Formula & Space group & Case & Functional & Remark & Result \\
\hline
IGZO (InGaZnO$_{4}$) & P2/m & complex of a Mg atom occupying a Zn lattice site and a F interstitial, cation-ordered structure, total magnetic moment 2 μB for q = +1 and 1 μB for q = 0, metastable configuration at q = 0 & r²SCAN & the same atoms are lower as another defect; the spin is unsure; one charge would lose its carrier to a band & mass-weighted atomic displacement between the relaxed +1 and 0 charge states 3.95 amu^½ Å; largest atomic displacement between the +1 and 0 charge states 0.36 Å \\
bare Al(111) surface & - & surface Al atom (bonded to 8 Al, and to C of the adsorbate; 0.2 Å above the adsorbate-free surface's top heavy atom) beside intact adsorbed HCOOH, θ = 0.91 nm⁻² & r2SCAN on r2SCAN+rVV10 geometries & - & initial-state Bader charge of Al (no core hole) 0.69 e; Bader charge of Al with the core hole (hole charge included) -0.67 e \\